V₂CO (R3̄m), (112̄0) slab, thickness t = 4.4 Å
functional: SevenNet-l3i5 (machine-learned potential)
E_surf: 2.27 J/m²

rock salt lead telluride (Fm3̄m), (001) slab, thickness t = 9.6 Å
functional: vdW-DF-cx
remark: doubtful: it includes the strain energy of another functional's geometry
E_surf: 0.39 J/m²

B1 cerium monosulfide, (110) slab, thickness t = 7.9 Å
functional: revPBE
remark: doubtful: it includes the strain energy of another functional's geometry
E_surf: 1.07 J/m²

L12 Fe₃Pd (Pm3̄m), (111) slab, thickness t = 4.2 Å
functional: MEAM (force field)
E_surf: 1.97 J/m²

WMo (Cmmm), (100) slab, thickness t = 7.9 Å
functional: PET-OMat-S (machine-learned potential)
E_surf: 3.59 J/m²

ferroelectric orthorhombic hafnium oxide, (100) slab, thickness t = 10.4 Å
functional: DFT-PBE
remark: doubtful: it includes the strain energy of another functional's geometry
E_surf: 1.26 J/m²

TiSi2-type titanium digermanide, (010) slab, thickness t = 6.4 Å
functional: DFT (r2SCAN)
E_surf: 1.26 J/m²

tungsten (Im3̄m), (110) slab, thickness t = 11.3 Å
functional: DFT-PBE
E_surf: 3.31 J/m²
lab value: W (Im-3m): mean surface energy 2.8 J/m² (crystal-vapor)

ScAu2 (I4/mmm), (001) surface, 17.6 Å film
functional: DFT (r2SCAN)
remark: doubtful: it includes the strain energy of another functional's geometry
E_surf: 1.59 J/m²

B3 beryllium telluride, (110) slab, thickness t = 7.9 Å
functional: DFT-PBEsol
E_surf: 0.53 J/m²

NbW (Cmmm), (100) slab, thickness t = 8.0 Å
functional: PW91
remark: doubtful: it includes the strain energy of another functional's geometry
E_surf: 3.18 J/m²

fcc gold, (001) slab, thickness t = 6.1 Å
functional: DFT (LDA)
remark: doubtful: it includes the strain energy of another functional's geometry
E_surf: 1.40 J/m²
lab value: Au (fcc, Fm-3m): mean surface energy 1.4 J/m²